Calculated properties

| Formula | Symmetry | System | Functional | Remark | Result |
|---|---|---|---|---|---|
| YPtGa3 | I-4m2 | neutral Ga vacancy (4-fold site), 25-atom cell | PBEsol | - | electronic density of states near the Fermi level (within about 0.4 eV) 0.465 states/eV per atom |
| Ru3HgB | Pm-3m | - | AM05 | - | electronic density of states near the Fermi level (within about 0.4 eV) 1.288 states/eV per atom; spin polarization around the Fermi energy -5.10 %; largest single-site spin moment (m_max) 0.180 μB |
| Fe5ZnO8 (iron zinc oxide) | F-43m | neutral Fe monovacancy (V(Fe)) (4-fold site), supercell size: 28 atoms | PBEsol | doubtful | electronic density of states near the Fermi level (within about 0.4 eV) 0.850 states/eV per atom |
| TaMoS2Se2 | P-6m2 | I substituting for Se, 1 in 8 | PBE+D3(BJ) | - | electronic density of states near the Fermi level (within about 0.4 eV) 0.303 states/eV per atom |
| kotulskite (PdTe) | - | Ag substituting for Pd (Ag(Pd)), on 1 of 16 sublattice sites | WC | - | electronic density of states near the Fermi level (within about 0.4 eV) 0.509 states/eV per atom |
| L12 Al3Sc | Pm-3m | Ti substituting for Sc (Ti(Sc)), Ti doping level: 25% | r²SCAN+D3(BJ) | - | electronic density of states near the Fermi level (within about 0.4 eV) 0.291 states/eV per atom |
| Ti6TaVC4 (titanium tantalum vanadium carbide) | Cm | - | PBE | - | electronic density of states near the Fermi level (within about 0.4 eV) 0.657 states/eV per atom |
| Co3NiSi8 (cobalt nickel silicide) | Cmmm | neutral Si monovacancy (V(Si)) (next to 2 Co and 2 Ni), supercell size: 24 atoms | PBE | - | electronic density of states near the Fermi level (within about 0.4 eV) 0.382 states/eV per atom |
| TaNbO3 (tantalum niobium oxide) | Cm | neutral O self-interstitial (O(i)), supercell size: 30 atoms | PBEsol | - | electronic density of states near the Fermi level (within about 0.4 eV) 0.254 states/eV per atom |
| NbWS3Te | P3m1 | As substituting for S (As(S)) (site 3 of 3), As doping level: 16.7% | PBEsol | doubtful | electronic density of states near the Fermi level (within about 0.4 eV) 0.654 states/eV per atom |
| CoRuSi2Sb2 | R3m | neutral Ru-on-Sb antisite defect (Ru(Sb)) (next to 1 Co, 3 Ru and 6 Si), supercell size: 24 atoms | r2SCAN | - | electronic density of states near the Fermi level (within about 0.4 eV) 0.430 states/eV per atom |
| HfTiC2 (hafnium titanium carbide) | R-3m | neutral C monovacancy (V(C)), supercell size: 28 atoms | PBE | - | electronic density of states near the Fermi level (within about 0.4 eV) 0.206 states/eV per atom |